According to MACE-MPA-0 (machine-learned potential), dicalcium nitride (Ca₂N) (R-3m) has an E_f of -0.79 eV/atom.
At the rVV10 level, SnPtSe₄ (P2/m) shows a mean atomic volume of 24.2 Å3/atom.
At the SevenNet-0 (machine-learned potential) level, P substituting for Se in Ca6Pb2NSe (Fm-3m) (1 in 4) shows a substitution energy E_sub of 1.14 eV.
According to HSE06+D3(BJ), HfZrTi₂O₈ (Pmm2) has a computed largest energy gap near the Fermi level of 3.589 eV and a computed highest occupied to lowest unoccupied eigenvalue gap of 3.589 eV.
According to DFT-PBEsol, a Mo_Nb center in CuNbO₃ (R-3c) (1 out of 8) (remark: doubtful) has a net spin magnetisation per cell of 0.321 Bohr magnetons and a highest spin magnetic moment among all atomic sites of 0.153 Bohr magnetons.
According to PET-OMat-S (machine-learned potential), K4PtNi (R-3m) (remark: without LO-TO splitting) has a maximum zone-center phonon frequency (no LO-TO splitting) of 112 cm⁻¹.
At the DFT-PBE level, a (100) slab of Ti₃Pt₃Ge₂Si (I-4m2) (thickness t = 6.3 Å) shows a nearest-neighbor distance averaged over all atoms of 2.515 angstrom, a film thickness t from the outermost nuclear positions of 4.557 angstrom and a shortest nearest-neighbor distance of 2.430 angstrom.
According to DFT-PBE, Rb₂Cd₈As₅P (Pm) (remark: doubtful) has an electronic DOS in a window of about ±0.4 eV centered on the Fermi energy of 0.067 states/eV per atom.